At the r²SCAN+rVV10 level, Cs4AuH2Cl (P2/m) shows an electron effective mass of 0.53 electron masses.
At the r²SCAN+U level, VFeEu2O6 (P21/c) shows a magnetisation of 0.91 T and a spin polarisation at Fermi level of 100 %.
According to DFT-r2SCAN, Au2Pd5Zr (Pbam) has a states at Fermi level with spin-orbit coupling of 0.28 per eV per atom.
At the r²SCAN+rVV10 shifted to the HSE06 gap level, ZnK2Cl4 (Pna21) shows a refractive index at long wavelengths of 1.63, an electronic permittivity of 2.65, a refractive index at 589 nm of 1.65, a birefringence at long wavelengths of 0.023, a birefringence at 589 nm of 0.024 and a Abbe number of 48.